Simulation summary

compound; space group; functional; result
Sc6GaSn2; P-62m; r²SCAN; magnetic moment 0.6 μ_B/atom
Sc4MgSb5; Immm; r2SCAN+rVV10; "Sc 3d partial density of states at the Fermi level per eV per Sc atom 0.20; Sb 5s partial density of states at the Fermi level per eV per Sb atom 0.007; Sb 5p partial density of states at the Fermi level per eV per Sb atom 0.36"